First-principles data

Calculations on CrRb2F6 (No. 139) with DFT-PBE yield a largest atom-resolved magnetic moment of 1.57 Bohr magnetons, a spontaneous magnetization of 0.00 T and an energetic preference for ferromagnetism over the lowest-lying alternative ordering of 0.0 meV per magnetic atom.
Calculations on VAlO3 (No. 148) with DFT-HSE06 yield a theoretical Eg of 2.41 eV.